Co grain boundary diffusion along the Σ9 (221)[1-10] symmetric tilt boundary in fcc Cu; r2SCAN meta-GGA (remark: this method missed its lab check); energy of the substitutional Co above the most stable state of Co there: 0.00 eV; energy of the pair of substitutional Co and a vacancy on Cu sites above the most stable state of Co there: 0.65 eV; energy of the Co interstitial or interstitialcy above the most stable state of Co there: 0.96 eV